{"compound": "CuBiPCl", "space_group": "Pmn2₁, no. 31", "method": "PW91", "polycrystalline shear modulus in the Voigt-Reuss-Hill approximation [GPa]": 10.65, "E_Hill [GPa]": 28.36, "ν (Hill average)": 0.331, "longitudinal sound velocity vl (polycrystalline) [km/s]": 2.698, "transverse acoustic velocity vT in polycrystalline form [km/s]": 1.356}
{"compound": "Ga3Al3P4As2", "space_group": "Pmm2", "method": "PET-OMat-S (machine-learned potential)", "polycrystalline shear modulus in the Voigt-Reuss-Hill approximation [GPa]": 44.65, "E_Hill [GPa]": 111.3, "ν (Hill average)": 0.246, "empirically estimated Vickers hardness [GPa]": 6.742, "longitudinal sound velocity vl (polycrystalline) [km/s]": 6.079, "transverse acoustic velocity vT in polycrystalline form [km/s]": 3.528}
{"compound": "Zr₂SiN₄", "space_group": "I-42d, no. 122", "method": "PET-OMAD-S+D3(BJ) (machine-learned potential)", "polycrystalline shear modulus in the Voigt-Reuss-Hill approximation [GPa]": 80.44, "E_Hill [GPa]": 210.9, "elastic constant C11 [GPa]": 270.0, "elastic constant C12 [GPa]": 143.0, "elastic constant C13 [GPa]": 131.4, "elastic constant C33 [GPa]": 323.2}
{"compound": "GaIn₆As₅Sb₂", "space_group": "R3m, no. 160", "method": "PET-MAD-S 1.6 (machine-learned potential)", "polycrystalline shear modulus in the Voigt-Reuss-Hill approximation [GPa]": 23.56, "E_Hill [GPa]": 61.33, "elastic constant C11 [GPa]": 84.98, "elastic constant C12 [GPa]": 35.03, "elastic constant C13 [GPa]": 31.27, "elastic constant C33 [GPa]": 99.61}
{"compound": "CaCo₂PAs", "space_group": "I4mm, no. 107", "method": "MACE-MPA-0 (machine-learned potential)", "remark": "doubtful: it relaxed to a cell whose proportions differ from the given one's by over 8%", "polycrystalline shear modulus in the Voigt-Reuss-Hill approximation [GPa]": 27.86, "E_Hill [GPa]": 72.38, "elastic constant C11 [GPa]": 167.6, "elastic constant C12 [GPa]": 66.40, "elastic constant C13 [GPa]": 57.22, "elastic constant C33 [GPa]": 42.62}
{"compound": "NbSiC₂", "space_group": "P3m1, no. 156", "system": "P3m1 order with 38% unlike pairs", "method": "PET-OMAD-S (machine-learned potential)", "polycrystalline shear modulus in the Voigt-Reuss-Hill approximation [GPa]": 68.33, "E_Hill [GPa]": 183.5, "highest Γ-point phonon frequency of the simulation cell [cm^-1]": 777.0, "ΔE vs. P63mc order [meV per atom]": -28.10, "ν (Hill average)": 0.343, "longitudinal sound velocity vl (polycrystalline) [km/s]": 7.609}
{"compound": "rocksalt GeSe", "space_group": "Fm-3m, no. 225", "method": "DFT-r2SCAN", "polycrystalline shear modulus in the Voigt-Reuss-Hill approximation [GPa]": 48.93, "E_Hill [GPa]": 116.5, "elastic constant C11 [GPa]": 174.5, "elastic constant C12 [GPa]": 6.97, "elastic constant C44 [GPa]": 33.62, "ν (Hill average)": 0.191}
{"compound": "Cu2ZnSnO4", "space_group": "P-3m1", "method": "MACE-MPA-0 (machine-learned potential)", "polycrystalline shear modulus in the Voigt-Reuss-Hill approximation [GPa]": 30.50, "E_Hill [GPa]": 83.99, "elastic constant C11 [GPa]": 141.7, "elastic constant C12 [GPa]": 73.73, "elastic constant C13 [GPa]": 91.05, "elastic constant C33 [GPa]": 294.0}
{"compound": "ScZn₄", "space_group": "I4/mmm, no. 139", "method": "PET-MAD-S 1.6 (machine-learned potential)", "polycrystalline shear modulus in the Voigt-Reuss-Hill approximation [GPa]": 29.15, "E_Hill [GPa]": 77.84, "ν (Hill average)": 0.335, "longitudinal sound velocity vl (polycrystalline) [km/s]": 4.282, "transverse acoustic velocity vT in polycrystalline form [km/s]": 2.133, "Debye characteristic temperature from elastic data [K]": 283.4}
{"compound": "Ga₄Te₂SeS", "space_group": "P3m1, no. 156", "method": "DFT (LDA)", "polycrystalline shear modulus in the Voigt-Reuss-Hill approximation [GPa]": 16.91, "E_Hill [GPa]": 43.03, "elastic constant C11 [GPa]": 88.29, "elastic constant C12 [GPa]": 26.64, "elastic constant C13 [GPa]": 15.44}
{"compound": "Ag₃Bi₂SbTe₆", "space_group": "P-3m1, no. 164", "method": "SevenNet-l3i5 (machine-learned potential)", "polycrystalline shear modulus in the Voigt-Reuss-Hill approximation [GPa]": 16.98, "E_Hill [GPa]": 45.52, "elastic constant C11 [GPa]": 72.43, "elastic constant C12 [GPa]": 34.72, "elastic constant C13 [GPa]": 37.98, "elastic constant C33 [GPa]": 61.57}
{"compound": "AuMn", "space_group": "Pm-3m, no. 221", "method": "SevenNet-l3i5 (machine-learned potential)", "remark": "not the ground state", "polycrystalline shear modulus in the Voigt-Reuss-Hill approximation [GPa]": 13.96, "E_Hill [GPa]": 40.51, "elastic constant C11 [GPa]": 136.6, "elastic constant C12 [GPa]": 135.7, "elastic constant C44 [GPa]": 44.25, "ν (Hill average)": 0.450}
{"compound": "RbVMnO₆", "space_group": "Imma, no. 74", "method": "SevenNet-0 (machine-learned potential)", "polycrystalline shear modulus in the Voigt-Reuss-Hill approximation [GPa]": 32.17, "E_Hill [GPa]": 83.72}
{"compound": "ScCuOTe", "space_group": "Pmm2, no. 25", "method": "MACE-MPA-0 (machine-learned potential)", "remark": "doubtful: it relaxed to a cell whose proportions differ from the given one's by over 8%", "polycrystalline shear modulus in the Voigt-Reuss-Hill approximation [GPa]": 34.82, "E_Hill [GPa]": 90.85, "ν (Hill average)": 0.304, "longitudinal sound velocity vl (polycrystalline) [km/s]": 4.703, "transverse acoustic velocity vT in polycrystalline form [km/s]": 2.494, "Debye characteristic temperature from elastic data [K]": 312.7}
{"compound": "InGa₃Te₂Se₂", "space_group": "P3m1, no. 156", "method": "vdW-DF-cx", "polycrystalline shear modulus in the Voigt-Reuss-Hill approximation [GPa]": 14.43, "E_Hill [GPa]": 36.63, "elastic constant C11 [GPa]": 73.73, "elastic constant C12 [GPa]": 22.90, "elastic constant C13 [GPa]": 10.10}
{"compound": "CaCdSi₂O₆", "space_group": "C2/c, no. 15", "method": "SevenNet-l3i5 (machine-learned potential)", "polycrystalline shear modulus in the Voigt-Reuss-Hill approximation [GPa]": 31.65, "E_Hill [GPa]": 83.14, "ν (Hill average)": 0.314, "longitudinal sound velocity vl (polycrystalline) [km/s]": 5.416, "transverse acoustic velocity vT in polycrystalline form [km/s]": 2.823, "Debye characteristic temperature from elastic data [K]": 402.7}
{"compound": "GaAlBAs₃", "space_group": "C222₁, no. 20", "method": "MACE-MPA-0 (machine-learned potential)", "polycrystalline shear modulus in the Voigt-Reuss-Hill approximation [GPa]": 36.98, "E_Hill [GPa]": 95.22, "ν (Hill average)": 0.288, "empirically estimated Vickers hardness [GPa]": 5.583, "longitudinal sound velocity vl (polycrystalline) [km/s]": 5.207, "transverse acoustic velocity vT in polycrystalline form [km/s]": 2.843}
{"compound": "BaMnCu₂", "space_group": "P4/mmm, no. 123", "method": "SevenNet-l3i5 (machine-learned potential)", "polycrystalline shear modulus in the Voigt-Reuss-Hill approximation [GPa]": 28.00, "E_Hill [GPa]": 69.44, "elastic constant C11 [GPa]": 53.95, "elastic constant C12 [GPa]": 32.02, "elastic constant C13 [GPa]": 31.82, "elastic constant C33 [GPa]": 125.5}
{"compound": "rock-salt SrTe", "space_group": "Fm-3m", "method": "DFT-PBEsol", "polycrystalline shear modulus in the Voigt-Reuss-Hill approximation [GPa]": 21.94, "E_Hill [GPa]": 54.66, "elastic constant C11 [GPa]": 86.64, "elastic constant C12 [GPa]": 10.43, "elastic constant C44 [GPa]": 14.90}
{"compound": "CdHg₄Se₅", "space_group": "Imm2, no. 44", "method": "SevenNet-l3i5 (machine-learned potential)", "polycrystalline shear modulus in the Voigt-Reuss-Hill approximation [GPa]": 12.67, "E_Hill [GPa]": 34.66, "ν (Hill average)": 0.367, "longitudinal sound velocity vl (polycrystalline) [km/s]": 2.922, "transverse acoustic velocity vT in polycrystalline form [km/s]": 1.338, "Debye characteristic temperature from elastic data [K]": 143.3}
{"compound": "Nb₅Sn₃", "space_group": "I4/mcm, no. 140", "method": "PET-OMAD-S (machine-learned potential)", "polycrystalline shear modulus in the Voigt-Reuss-Hill approximation [GPa]": 80.48, "E_Hill [GPa]": 206.1, "elastic constant C11 [GPa]": 298.7, "elastic constant C12 [GPa]": 119.2, "elastic constant C13 [GPa]": 89.92, "elastic constant C33 [GPa]": 231.5}
{"compound": "In8P7As", "space_group": "Cm", "method": "PET-OMAD-S (machine-learned potential)", "polycrystalline shear modulus in the Voigt-Reuss-Hill approximation [GPa]": 25.83, "E_Hill [GPa]": 67.19, "ν (Hill average)": 0.301, "empirically estimated Vickers hardness [GPa]": 3.900, "longitudinal sound velocity vl (polycrystalline) [km/s]": 4.319, "transverse acoustic velocity vT in polycrystalline form [km/s]": 2.306}
{"compound": "Sn₅S₃Se₇", "space_group": "P3m1, no. 156", "method": "SevenNet-0+D3(BJ) (machine-learned potential)", "polycrystalline shear modulus in the Voigt-Reuss-Hill approximation [GPa]": 14.35, "E_Hill [GPa]": 38.42, "elastic constant C11 [GPa]": 91.22, "elastic constant C12 [GPa]": 38.97, "elastic constant C13 [GPa]": 23.17, "elastic constant C33 [GPa]": 41.26}
{"compound": "GeSnO₄", "space_group": "Cmmm, no. 65", "method": "DFT-PBEsol", "polycrystalline shear modulus in the Voigt-Reuss-Hill approximation [GPa]": 105.2, "E_Hill [GPa]": 270.5}
{"compound": "CuAu-ordered InGaSb₂", "space_group": "P-4m2, no. 115", "method": "DFT-r2SCAN", "polycrystalline shear modulus in the Voigt-Reuss-Hill approximation [GPa]": 26.15, "E_Hill [GPa]": 66.11, "elastic constant C11 [GPa]": 84.78, "elastic constant C12 [GPa]": 20.07, "elastic constant C13 [GPa]": 34.54, "elastic constant C33 [GPa]": 72.31}
{"compound": "InGa₂AlSe₆", "space_group": "Cm, no. 8", "method": "SevenNet-0 (machine-learned potential)", "remark": "doubtful: it relaxed to a cell whose proportions differ from the given one's by over 8%", "polycrystalline shear modulus in the Voigt-Reuss-Hill approximation [GPa]": 8.76, "E_Hill [GPa]": 21.44, "ν (Hill average)": 0.224, "longitudinal sound velocity vl (polycrystalline) [km/s]": 2.326, "transverse acoustic velocity vT in polycrystalline form [km/s]": 1.388, "Debye characteristic temperature from elastic data [K]": 151.4}
{"compound": "LiIrAu", "space_group": "Imma, no. 74", "method": "PET-OMat-S (machine-learned potential)", "polycrystalline shear modulus in the Voigt-Reuss-Hill approximation [GPa]": 49.14, "E_Hill [GPa]": 128.4}
{"compound": "SnSi₅", "space_group": "Amm2, no. 38", "method": "GFN1-xTB (tight binding)", "polycrystalline shear modulus in the Voigt-Reuss-Hill approximation [GPa]": 33.95, "E_Hill [GPa]": 89.06}
{"compound": "ScInN₂", "space_group": "P3m1, no. 156", "method": "PET-MAD-S 1.6 (machine-learned potential)", "polycrystalline shear modulus in the Voigt-Reuss-Hill approximation [GPa]": 121.1, "E_Hill [GPa]": 301.4, "elastic constant C11 [GPa]": 386.5, "elastic constant C12 [GPa]": 110.9, "elastic constant C13 [GPa]": 95.92, "elastic constant C33 [GPa]": 387.3}
{"compound": "La₂YAlO₆", "space_group": "R-3, no. 148", "method": "SevenNet-l3i5 (machine-learned potential)", "polycrystalline shear modulus in the Voigt-Reuss-Hill approximation [GPa]": 52.41, "E_Hill [GPa]": 140.0, "elastic constant C11 [GPa]": 248.3, "elastic constant C12 [GPa]": 109.1, "elastic constant C13 [GPa]": 84.10, "elastic constant C33 [GPa]": 229.2}
{"compound": "LaYAl₂O₆", "space_group": "P4/mmm, no. 123", "method": "DFT-PBEsol", "polycrystalline shear modulus in the Voigt-Reuss-Hill approximation [GPa]": 142.0, "E_Hill [GPa]": 348.3, "elastic constant C11 [GPa]": 377.4, "elastic constant C12 [GPa]": 133.8, "elastic constant C13 [GPa]": 126.2}
{"compound": "Ga₃PAsSb", "space_group": "P3m1, no. 156", "method": "MACE-MPA-0 (machine-learned potential)", "polycrystalline shear modulus in the Voigt-Reuss-Hill approximation [GPa]": 29.79, "E_Hill [GPa]": 76.34, "elastic constant C11 [GPa]": 98.85, "elastic constant C12 [GPa]": 35.27, "elastic constant C13 [GPa]": 33.63, "elastic constant C33 [GPa]": 122.3}